Task: estimate the r2SCAN+rVV10 result for trimethoxy(propyl)silane adsorbed on clean (0001) facet of Co (1.47 nm² cell).
Answer: closest O···Co contact, O of the molecule to Co of the surface 2.17 Å and adsorbate net charge from Bader analysis -0.06 e

Q: What does r2SCAN+rVV10 give for H2O adsorbed on a full inhibitor layer of butylphosphonic acid (bound by BuPO3H2 → PC4H10O3* + H*; 2.8 per nm²) on w-CoO(0001) with a bridging OH density of 5.7 × 10¹⁴ cm⁻² (Co native oxide model) (1.40 nm² cell) (remark: includes a rearrangement of the surface)?
A: The closest O···Co contact, O of the molecule to Co of the surface is 2.14 Å, the closest H···O contact, H of the molecule to O of the surface is 1.82 Å, the closest O···H contact, O of the molecule to H of the surface is 2.12 Å and the adsorbate net charge from Bader analysis is 0.02 e.